Calculated properties

At the r2SCAN level, orthorhombic CaMg2CdTe3Se in Immm, orthorhombic (remark: doubtful) shows a hole mass (harmonic mean over directions) of 0.931 m_e. According to LDA, orthorhombic Cs4HF2Br in Pmmm, orthorhombic has a hole mass (harmonic mean over directions) of 0.916 m_e and a highest zone-centre vibration of the computed cell of 799.7 cm⁻¹. According to AM05, triclinic magnesium orthotitanate in P-1, triclinic has a hole mass (harmonic mean over directions) of 0.914 m_e. At the PBEsol level, monoclinic Hg2Mg4SSe5 in Cm, monoclinic shows a hole mass (harmonic mean over directions) of 0.404 m_e. According to PBEsol, monoclinic BaTa2Se2S4 in Cm, monoclinic has a hole mass (harmonic mean over directions) of 0.439 m_e. At the r2SCAN level, CdHg2S3 in Imm2 shows a hole mass (harmonic mean over directions) of 0.124 m_e. According to PBEsol, monoclinic Li4Zn2SiGeS8 in C2, monoclinic (remark: doubtful) has a hole mass (harmonic mean over directions) of 0.682 m_e. According to MVS, NaAgZnCdIn2S6 in Pm has a hole mass (harmonic mean over directions) of 0.739 m_e. At the r2SCAN level, rhombohedral Sb4SiSe7S in R3m, rhombohedral shows a hole mass (harmonic mean over directions) of 0.577 m_e, a median energy of the optical transitions of 3.401 eV and an energy of mixing from Sb4SiSe8 and Sb4SiS8 in the F-43m structure of -5.182 meV/atom. At the rev-vdW-DF2 level, monoclinic In2Al2Se3Te in Pm, monoclinic shows a hole mass (harmonic mean over directions) of 0.266 m_e, a shear modulus (Hill average) of 14.89 GPa, a Young's modulus (Hill average) of 37.16 GPa, a highest zone-centre vibration of the computed cell of 343.0 cm⁻¹ and a Poisson's ratio (Hill average) of 0.248. At the r2SCAN+rVV10 level, tetragonal Cs2RuO2Cl4 in I4/mmm, tetragonal shows a hole mass (harmonic mean over directions) of 3.120 m_e. At the LDA level, monoclinic HgGa2Se2 in C2/m, monoclinic shows a hole mass (harmonic mean over directions) of 0.217 m_e. At the PBEsol level, Cs2LiSb in Cmcm (remark: doubtful) shows a hole mass (harmonic mean over directions) of 1.981 m_e. According to SG4, rhombohedral InAl4As4Sb in R3m, rhombohedral has a hole mass (harmonic mean over directions) of 0.213 m_e. At the PBEsol+D3(BJ) level, orthorhombic K3H2F in Immm, orthorhombic shows a hole mass (harmonic mean over directions) of 1.667 m_e. At the PBEsol level, KCdBiCl6 in P312 (remark: doubtful) shows a hole mass (harmonic mean over directions) of 5.833 m_e. According to PBEsol, monoclinic Rb2SrSn2S4 in C2/m, monoclinic has a hole mass (harmonic mean over directions) of 0.501 m_e. At the r2SCAN level, monoclinic Pb4SnS2Se3 in Cm, monoclinic (remark: doubtful) shows a hole mass (harmonic mean over directions) of 0.118 m_e. At the r2SCAN level, orthorhombic FrAgS in Cmcm, orthorhombic shows a hole mass (harmonic mean over directions) of 1.092 m_e. According to PBEsol, orthorhombic SrAu2SnSe4 in I222, orthorhombic has a hole mass (harmonic mean over directions) of 0.444 m_e. According to LDA, As3Se2SCl3 in R3 has a hole mass (harmonic mean over directions) of 0.770 m_e, a shear modulus (Hill average) of 20.31 GPa, a Young's modulus (Hill average) of 50.98 GPa, a highest zone-centre vibration of the computed cell of 313.1 cm⁻¹, an energy of mixing from AsSeCl and AsSCl in the P3m1 structure of 0.356 meV/atom and a Poisson's ratio (Hill average) of 0.255. At the rev-vdW-DF2 level, an isolated sheet of orthorhombic Mo2STe3 in Pmn21, orthorhombic (1-layer) shows a hole mass (harmonic mean over directions) of 1.273 m_e. According to rev-vdW-DF2, triclinic V2SeS3N6Cl4 in P1, triclinic (remark: doubtful) has a hole mass (harmonic mean over directions) of 4.615 m_e. According to TM, a sheet of HRhS2 in Pmn21 (3 layers) has a hole mass (harmonic mean over directions) of 1.141 m_e.